First-principles data

AlScIn₂N₄ (space group P2/m, No. 10) was studied in PET-OMat-S+D3(BJ) (machine-learned potential), where its bulk modulus equals 199 GPa. TiHf₂C₃ (space group P3̄m1, No. 164) was studied in PET-OMat-S (machine-learned potential), where its bulk modulus equals 232 GPa. ordered In₀.₆Al₀.₄P (space group Imm2, No. 44) was studied in SevenNet-0 (machine-learned potential), where its bulk modulus equals 66 GPa. Within AM05, ordered Sn₀.₂Si₀.₃Ge₀.₅ (space group Imm2, No. 44) is found to have a bulk modulus of 65 GPa. Within DFT-PBEsol, Sc₂GaInO₆ (space group Cm, No. 8) is found to have a bulk modulus of 111 GPa. Al₂CuNi (space group P4/mmm, No. 123) was studied in PET-OMat-S (machine-learned potential), where its bulk modulus equals 137 GPa. Ga₅AlNP₂As₃ (space group Cm, No. 8) was studied in PET-MAD-S 1.6 (machine-learned potential), where its bulk modulus equals 81 GPa. Within PET-MAD-S 1.6 (machine-learned potential), Mg₂GeSnN₄ (space group Pc, No. 7) is found to have a bulk modulus of 138 GPa. MgCaSe₂ (space group P4/mmm, No. 123) was studied in DFT (r2SCAN), where its bulk modulus equals 58 GPa. WZ AlAs was studied in revPBE, where its bulk modulus equals 64 GPa. Experiment gives AlAs (F-43m) a bulk modulus of 78.1 GPa. ordered Cd₀.₈Zn₀.₂Se (space group Cm, No. 8) was studied in Stillinger-Weber (force field), where its bulk modulus equals 56 GPa. Within MACE-MPA-0 (machine-learned potential), ordered Sn₀.₂Si₀.₁Ge₀.₇ (space group Cm, No. 8) is found to have a bulk modulus of 63 GPa. Within PET-OMat-S (machine-learned potential), GaInNSb (space group R3m, No. 160) is found to have a bulk modulus of 59 GPa. RuIr (space group P4/mmm) was studied in DFT-PBE, where its bulk modulus equals 333 GPa. InAgHf₄ (space group C2/m, No. 12) was studied in PET-OMAD-S (machine-learned potential), where its bulk modulus equals 105 GPa. MgAs₂O₆ (space group C2/m, No. 12) was studied in PET-OMat-S (machine-learned potential), where its bulk modulus equals 55 GPa.